Simulation summary

a freestanding (111)-oriented Hf0.5Zr0.5O2 thin film 6 cation layers thick, cut from the ferroelectric orthorhombic Pca2_1 phase (polar axis along c, alternating Hf and Zr planes, clean surfaces) was studied in one-shot HSE06 on r2SCAN+rVV10 orbitals and geometries (remark: this method missed its lab check; the k-mesh can miss a band edge), where its IP (bulk VBM, P⁺ surface) equals 6.90 eV and its IP (bulk VBM, P⁻ surface) equals 9.20 eV.
the reaction HCOOH* → COOH* + H* on Rh(111) precovered with 6.0 Cl per nm² (1.01 nm² cell) was studied in rev-vdW-DF2, where its stretched C-H bond length in the TS geometry (bond breaking) equals 1.32 Å, its magnitude of the imaginary vibrational wavenumber at the saddle point, slab kept rigid equals 111 cm-1, its net Bader charge of the adsorbate at the transition state equals -0.09 e and its change in forward activation energy on including zero-point energy equals -0.11 eV.
Within HSE06 on r2SCAN+rVV10 geometries, a free-standing (001) film of 6 cation layers cut from polar orthorhombic (Pca21) ZrO2 (polar axis c, with 1 H2O taken up on each face and 1 × (H⁺ taken off on the positive face and H⁺ added on the negative face) per 27 Å² cell) (remark: not checked against measurements) is found to have a surface energy σ (mean of both faces, relative to the crystal and free H2O at 0 K) of 0.7 J/m2, an energy above the monoclinic bulk (space group P21/c), with H2O referenced to the free molecule at 0 K of 251.2 meV per cation and an energy of the parent bulk crystal relative to the bulk monoclinic (P21/c) phase of 62.7 meV per cation.
the gas-phase reaction SiH2I2 → SiHI + HI was studied in ωB97M-V//PBE0-D3(BJ) (remark: not checked against measurements), where its ΔH_rxn at 298 K equals 246.5 kJ/mol.
OH-covered Al-terminated γ-TiAl(110) (in-plane cell area 1.37 nm²) was studied in optB88-vdW//rev-vdW-DF2 (remark: not checked against measurements), where its E_form per adsorbate (mean, 0.7 nm⁻², reference states H2O(g), H2(g)) equals -1.35 eV, its E_form per adsorbate (mean, 2.2 nm⁻², reference states H2O(g), H2(g)) equals -1.54 eV, its E_form per adsorbate (mean, 8.8 nm⁻², reference states H2O(g), H2(g)) equals -1.58 eV, its E_form per adsorbate (mean, 11.0 nm⁻², reference states H2O(g), H2(g)) equals -1.58 eV and its E_form per adsorbate (mean, 13.1 nm⁻², reference states H2O(g), H2(g)) equals -1.56 eV.
splitting of Si(CH3)2(OH)–OH (a cluster mimicking low-k organosilica) at the Si–O bond by HF under aqueous conditions (3 added explicit waters, c(etchant) = 1 mol/L, along the associative path) was studied in ωB97M-V/SMD//B3LYP-D4 (remark: this method missed its lab check), where its Gibbs free energy of the reactant complex relative to the separated reactants at 25 °C equals 21.5 kJ/mol, its first transition-state Gibbs energy referenced to infinitely separated reactants (silicon–fluorine bond formation and 3 hydrogen transfers, 25 °C) equals 86.9 kJ/mol, its free energy ΔG of the reaction intermediate referenced to infinitely separated reactants (adduct, 25 °C) equals 85.8 kJ/mol and its Gibbs free energy of the product complex relative to the separated reactants at 25 °C equals -4.9 kJ/mol.
Within CCSD(T)-corrected RPA+rSE//r2SCAN+rVV10, AlCl3 adsorbed on Si(100)-(2×1), with one OH and one H on each dimer, and every OH on the same side of the row (coverage 0.85 per nm², intact) (remark: not checked against measurements; counts from the monomer, though the vapour can be largely dimers) is found to have an adsorbate binding energy E_b (more negative = stronger binding) of -1.98 eV.
Within DFT-r2SCAN, a selenium-for-oxygen substitution in indium gallium zinc oxide (P2/m, No. 10) (cations ordered, O site, first shell of 1 Ga + 3 In with mean distance 2.15 Å, m_tot = 1 μB at q = +1 and 0 μB at q = 0, metastable (not lowest-energy) state at q = +1) (remark: one charge is never the lowest (negative U); this method missed its lab check) is found to have a (1+/0) defect level above the top of the valence band of 0.08 eV and a (1+/0) defect level below the bottom of the conduction band of 1.71 eV.
Within rev-vdW-DF2, the reaction Ru(CH2CHCHCH2)* → Ru* + CH2CHCHCH2* on Ru(10-15) (remark: this method puts whole depositions too far uphill) is found to have a Δ_rE for separately adsorbed species of -0.14 eV.
Within PBE0-D3(BJ) on r2SCAN+rVV10 geometries, the reaction Si-O + HF → Si-F + H-O of one molecule with one Si-O bond in normal-density amorphous SiO2 generated by bond switching (single 1.62 Å bond picked for low TS energy, attacked Si 4-fold coordinated by O, leaving O 2-fold coordinated by Si, bond angle at that O 122°) (remark: the same calculation in r2SCAN+rVV10 missed its lab check on reaction energies; the glass is a bond-switching model; the attacked bond doesn't fully break) is found to have a Δ_rE relative to the infinitely separated molecule and glass, negative if exoergic of -0.44 eV.
Within LDA on r2SCAN+rVV10 geometries, a freestanding (101)-oriented HfO2 thin film 8 cation layers thick, cut from the ferroelectric orthorhombic Pca2_1 phase (polar axis [001], coverage of 4 H2O per 36 Å² on each face, with 1 H⁺ per 36 Å² shifted from the positive face to the negative face) (remark: not checked against measurements) is found to have a surface energy σ (mean of both faces, relative to the crystal and free H2O at 0 K) of -1.0 J/m2, an energy above the monoclinic bulk (space group P21/c), with H2O referenced to the free molecule at 0 K of -234.1 meV per cation, an energy of the parent bulk crystal relative to the bulk monoclinic (P21/c) phase of 48.6 meV per cation and a reaction energy ΔE_rxn for H2O uptake (per cell, bare-film reference, negative if downhill) of -14.546 eV.
Within DFT-r2SCAN, an O atom (bonded to 1 In and 2 Ga; 2.67 Å from the defect) at an O vacancy holding one H (charge +1; as H on metal; the missing O was bonded to 1 In and 3 Ga; nearest metals Ga at 1.6 Å, Ga at 2.3 Å, In at 2.4 Å, Ga at 2.5 Å and Ga at 3.1 Å) in a-In–Ga–Zn–O with cation ratio In:Ga:Zn = 1:3:2 (remark: not checked against measurements; a learned potential made the glass; without the cell's charged background, about 0.2 eV higher per unit of positive charge; with the core hole its sign may differ) is found to have an initial-state O 1s core-level binding energy shift relative to the O average in the defect-free film of -0.12 eV and an initial-state O 1s core-level binding energy shift relative to the same atom in the defect-free structure of -0.05 eV.